[HSE06-D3(BJ)//r²SCAN+rVV10] amorphous SiO₂ with 4.1 OH per 100 Å² of surface, reaction PhCOOH → C7H5O2* + H* (by O-H scission, opening one of the surface's Si-O bonds; PhCOOH = benzoic acid), 1.45 nm² supercell (remark: r2SCAN+rVV10 missed its lab check on barriers; one patch of a glass that a learned potential made; the slab has a lower form): ΔE‡ (from the adsorbed state) = 1.34 eV, transition-state energy relative to the separated reactants = -0.19 eV
[ωB97X-D3(BJ)] gaseous TiCpF3, name: (cyclopentadienyl)trifluorotitanium: smallest titanium–carbon internuclear separation (central atom to ligand) = 2.339 Å, longest Ti–C distance from the central atom to a ligand = 2.351 Å, center–ligand internuclear distance R(Ti–F) = 1.773 Å, minimum Cp–Ti–F angle = 114 degrees, Cp-Ti-F angle (max.) = 115 degrees, θ(F–Ti–F) = 104 degrees
[r²SCAN+rVV10] single Ni atom on freestanding 1T-TiS₂ monolayer with one S vacancy in the top S layer, adsorption from the upper side, relaxed: Bader charge of Ni = 0.16 e, shortest Ni-S distance = 2.13 Å, shortest Ni-Ti distance = 2.49 Å
[LAK on r²SCAN geometries] amorphous In-Ga-Zn-O (In:Ga:Zn = 3:2:1), O atom (bonded to 2 In and 1 Ga; 3.44 Å from the defect) at interstitial H (charge -1; as H on metal; nearest metals Ga at 1.6 Å, In at 2.5 Å, In at 2.7 Å, Ga at 3.2 Å and Ga at 3.3 Å) (remark: such values missed their lab check; a learned potential made the glass; usually not the lowest form at this charge; includes a lasting rearrangement of the glass): ¹⁷O quadrupole coupling C_Q (eQV_zz/h) = 4.98 MHz
[r²SCAN-D4//ωB97X-D3(BJ)] dissociative ionization of gaseous HfHCl into HfH + Cl⁺ + 2 e⁻ by electron impact (remark: not checked against measurements): thermodynamic threshold energy at 0 K = 18.35 eV
[transition-state theory on r²SCAN+rVV10] amorphous HfO₂ with 6.7 OH per 100 Å² of surface, reaction [C4H9S]* + HfI4 → I* + [C4H9S]HfI3 at a full inhibitor layer of butanethiol (bound by BuSH + OH* → C4H9S* + H2O; 3.3 per nm²), supercell area 1.19 nm², p_gas = 10 Pa (remark: not checked against measurements; from a constrained structure, not a true saddle; one patch of a glass that a learned potential made; with estimated vibrations): Arrhenius activation energy referenced to the adsorbed state at 250 °C = 0.73 eV, log10 A (s⁻¹), reaction from the adsorbed state, 250 °C = 13.1, decadic logarithm of the rate coefficient in s⁻¹ for reaction out of the adsorbed state at 250 °C = 6.1, log10 of the reaction probability at 250 °C = -0.8
[ωB97M-V/SMD//B3LYP-D4 with no outer waters] [GeCl(OH)₄]⁻(aq), trigonal bipyramid, spin singlet: HOMO eigenvalue = -9.873 eV, energy of the lowest unoccupied molecular orbital (which may be diffuse) = 0.592 eV, solvation energy ΔE_solv in implicit solvent = -259.6 kJ mol⁻¹, dipole moment about the center of mass = 3.80 D
[detailed balance with unit sticking on optB88-vdW//rev-vdW-DF2] chd adsorbed on Si-terminated TiSi(210) (axes b < c < a), chd: 1,3-cyclohexadiene (remark: the same calculation in rev-vdW-DF2 missed its lab check on binding energies): log10 k_des (s⁻¹) at 200 °C = 5.9, log10 k_des (s⁻¹) at 300 °C = 8.0, log10 k_des (s⁻¹) at 400 °C = 9.4
[RPBE-D3//r²SCAN+rVV10] (3-aminopropyl)triethoxysilane adsorbed on Si(100)-(2×1), with one H on each dimer atom, intact molecule, surface coverage 0.42 nm^-2 (remark: not checked against measurements): electronic adsorption energy ΔE_ads, exothermic negative = -0.61 eV
[r²SCAN] N dopant at the O site of amorphous In-Zn-O with cation ratio In:Zn = 5:1, on a threefold-coordinated O site with In neighbors at 2.09, 2.10 and 2.16 Å in the pristine host (remark: a learned potential made the glass; not checked against measurements, and a related check on crystals missed; a single hole may be bound too weakly; one site in one model; may include the glass's own relaxation): effective correlation energy U_eff = -0.60 eV
[PBEsol ΔSCF on HSE06 geometries] a-Al₂O₃/a-InGaZn₄O₇ stack, O atom (bonded to 2 Al at 1.73 to 1.78 Å and 1 Zn at 1.91 Å; 2.9 Å from the defect's centre; 0.8 Å into the amorphous Al2O3 from the interface) at an O vacancy with added 2 H (charge +2; 0.1 Å into the amorphous Al2O3 from the interface) in a stack (remark: atoms' shifts narrowly missed their lab check; one small model of the interface; includes a wider rearrangement of the stack; atoms move off their sites; includes this model's interface dipole): core-level shift (CLS) of O 1s from its mean binding energy inside the pristine (defect-free) amorphous InGaZn₄O₇ = 0.82 eV, initial-state part of ΔE_B(O 1s) w.r.t. the mean E_B of interior sites in amorphous InGaZn₄O₇ with the defect absent = -0.22 eV, core-hole relaxation contribution to the O 1s chemical shift vs. the defect-free a-InGaZn₄O₇ interior average = 1.04 eV
[r²SCAN on PBEsol geometries] NiSi₂ (Fm3̄m, cubic), random substitution of nickel by silicon, 12.1 defects per 100 lattice sites, i.e. 36% of the Ni sublattice (remark: the lattice partly rebuilt itself on relaxing; a cell changed shape, which a film might not allow): density of states at the Fermi level = 0.28 states/(eV atom)
[r²SCAN + Landauer transport] F solute at the Rh Σ5(210)[001] STGB (fcc), solute in interstitial positions, 3.1 per nm² of boundary area (remark: this method missed its lab check on pure metals' clean boundaries; the solute changed the boundary's structure; may not be converged): increase in resistance-area product over the clean boundary = 0.176 fΩ m², specific resistance = 0.485 fΩ m², average probability of electron reflection = 53.3 %, Landauer–Büttiker conductance per unit area = 1.099 ×10¹⁵ S/m²
[r²SCAN with HSE06 band edges] wurtzite BeO, hydrogen substitutional on oxygen (remark: the carriers may be the host's own; this method missed its lab check on levels): ZPL (h⁺ capture at q = -1) = 6.96 eV, lattice relaxation energy for hole capture by the -1 charge state = 2.71 eV, emission bandwidth at room temperature for hole capture by a center of charge -1 = 1.15 eV
[RPBE at r²SCAN's lattice] 4H-SiC (P63mc), interstitial Si, 4H polytype, charge +4, C3v symmetry: average distance between the defect Si atom and 4 neighboring C atoms = 1.832 Å
[HSE06 on r²SCAN geometries] amorphous Ga2O3, O atom (bonded to 4 Ga; to 3 Ga without the defect; 2.99 Å from the defect) at an O vacancy (charge 0; the missing O was bonded to 2 Ga; nearest metals Ga at 1.3 Å, Ga at 1.6 Å, Ga at 3.0 Å, Ga at 3.5 Å and Ga at 3.7 Å) (remark: such values missed their lab check; a learned potential made the glass; includes a lasting rearrangement of the glass; the sign means little, as η is near 1): ¹⁷O quadrupole coupling C_Q (eQV_zz/h) = 2.54 MHz
[RPBE] Σ5 (201) twin boundary in B20 CoSi (remark: not checked against measurements): grain boundary energy = 1.255 J/m2
[PBE0-D3(BJ)//ωB97X-D3(BJ)] reaction As(OH)(g) + e⁻ → As⁺(g) + OH⁻(g) + e⁻ (remark: not checked against measurements; an atom's spin-orbit lowering may be too small): thermodynamic threshold energy at 0 K = 11.44 eV
[ωB97M-V/C-PCM//B3LYP-D4] aqueous-phase reaction of OH⁻ with SiH₂(OH)-SiH₃ (Si cluster model) that breaks the Si-Si bond, 1 M etchant, 3 more waters treated explicitly, associative channel (remark: this method missed its lab check): Δ‡G at 25 °C (greatest increase from the reactants or any preceding local minimum) = 47.8 kJ mol⁻¹, log₁₀(k_TST/s⁻¹) per bond (25 °C, [etchant] = 1 M) = 4.4
[r²SCAN+rVV10] amorphous SiCN:H dielectric whose H atomic fraction is 39% (represented by Si₃₆N₂₂C₂₈H₅₄), one Kr atom, saddle point at a single cell's diffusion bottleneck, whose center is 1.69 Å from the closest atom of the guest-free glass, closest contact d(Kr–H) = 2.72 Å (remark: the glass is a bond-switching model): Bader charge on Kr = 0.00 e, max. glass-atom displacement = 1.42 Å, glass strain energy = 0.32 eV
[B2GP-PLYP-D3(BJ)//ωB97X-D3(BJ)] gas-phase electron-impact dissociative ionization Pt(CO)₂(PF₃) + e⁻ → CO⁺ + Pt(CO)(PF₃) + 2e⁻ (remark: not checked against measurements): thermodynamic threshold energy at 0 K = 15.19 eV
[CCSD(T)//PBE0-D3(BJ)] gas-phase reaction GeH4 + H2O → GeH3(OH) + H2 (remark: not checked against measurements): reaction enthalpy at 298 K = -1.6 kJ mol⁻¹
[optB88-vdW//rev-vdW-DF2] NH* → H* + N* on Al-terminated θ-CuAl₂(001) (remark: the same calculation in rev-vdW-DF2 missed its lab check): forward barrier E_a,fwd, referenced to the adsorbed reactant = 1.76 eV
[r²SCAN on r²SCAN+rVV10 geometries] Ru(0001) (clean surface), C atom (in C3H7Cl2Si; bonded to 3 H and C) of reacted Si(nPr)Cl3 (split into C3H7Cl2Si (on Ru) and Cl (on Ru)), areal coverage of 0.99 per square nanometer (remark: other products may be lower): C Bader charge (ground state) = 0.02 e